DFT (PBE) run on KLaHf2O6 (P4/mmm) (remark: doubtful: it includes the strain energy of another functional's geometry) finished: formation energy = -3.21 eV per atom
PET-OMat-S (machine-learned potential) run on monoclinic SnSi₅ (C2/m) finished: formation energy = 0.10 eV per atom